DFT results

compound  system  theory  remark  result
amorphous SiO2 surface with an OH density of 4.1 nm⁻²  tetrakis(dimethylamido)hafnium adsorbed on a full inhibitor layer of HCOOH (bound by HCOOH + OH* → CHO2* + H2O; 4.1 per nm²), 1.45 nm² slab cell, gas phase at 10 Pa  transition-state theory on optB88-vdW//r2SCAN+rVV10  not checked against measurements; one patch of a glass that a learned potential made; the slab has a lower form; with estimated vibrations  log₁₀ of the equilibrium fractional surface coverage of the undissociated molecule at 250 °C, reactions excluded -9.0
amorphous Si3N4 with 4.3 NH2 and 4.3 NH per 100 Å² of surface  MoO2Cl2 adsorbed on a full inhibitor layer of phenol (bound by phenol → C6H5O* + H*; 1.7 per nm²), 1.16 nm² slab cell, gas phase at 10 Pa  transition-state theory on HSE06-D3(BJ)//r2SCAN+rVV10  not checked against measurements; one patch of a glass that a learned potential made; the slab has a lower form; with estimated vibrations  log₁₀ of the equilibrium fractional surface coverage of the undissociated molecule at 400 °C, reactions excluded -1.7
Ru (0001), bare  HfCl4 adsorbed on a full inhibitor layer of diethyl disulfide (bound by Et2S2 → 2 C2H5S*; 2.5 per nm²), 1.57 nm² slab cell, gas phase at 10 Pa  transition-state theory on rev-vdW-DF2//r2SCAN+rVV10  not checked against measurements; it binds more strongly between the inhibitors; rates may be too high at low temperature; the inhibitors move aside, over an unknown barrier; with estimated vibrations  log₁₀ of the equilibrium fractional surface coverage of the undissociated molecule at 250 °C, reactions excluded -10.0